Simulation summary

1. Si(110) surface with each topmost Si atom bonded to one H atom, etch step (*Si)(*SiH)SiH2 + H(g) → (*SiH)SiH3 + *Si• (H• breaking the Si-Si back bond; once the site has reacted with 1 H2), computational cell spanning 1.25 nm² in the surface plane: r2SCAN+rVV10 change in the cell's outward dipole (with the products adsorbed, from the surface before the step) -0.03 e Å
2. low-cristobalite SiO2(101) carrying 4.9 single silanol (≡Si–OH) sites per nm², etch step (*NH)2(*O)SiF + HF(g) → (*NH)2SiF2 + *OH (HF breaking the Si-O back bond; NH in place of two of the site's O neighbours), computational cell spanning 1.63 nm² in the surface plane: r2SCAN+rVV10 change in the cell's outward dipole (with the products adsorbed, from the surface before the step) -0.13 e Å